Calculated properties

Crystal  Space group  Case  Theory  Result
Co5Pd  Amm2  -  PBEsol  longest distance from Co to its first shell of neighbours 2.597 Å
RuCoSi2  P2_1  -4.5% biaxial strain in the (001) plane  PBEsol  longest distance from Co to its first shell of neighbours 2.902 Å; strain normal to the (001) plane 5.407 %
WCo7  Pmm2  -  PBE  longest distance from Co to its first shell of neighbours 2.651 Å
Co3Ir  Pmm2  +3% biaxial strain in the (001) plane  PBE  longest distance from Co to its first shell of neighbours 2.688 Å; strain normal to the (001) plane -2.094 %
CoCrGe2  P21  -1% uniaxial strain along [001]  PBE  longest distance from Co to its first shell of neighbours 2.981 Å; mean transverse strain 0.310 %
FeCoO2  P2/m  -0.75% biaxial strain in the (100) plane  PBEsol  longest distance from Co to its first shell of neighbours 2.095 Å; strain normal to the (100) plane 0.779 %
CoNi3Si8  Cmmm  +4.5% uniaxial strain along [010]  PBEsol  longest distance from Co to its first shell of neighbours 2.305 Å; mean transverse strain -1.610 %
RuCoNi2Si8  P2/m  at 2.5 GPa  PBE  longest distance from Co to its first shell of neighbours 2.326 Å; change in volume -1.627 %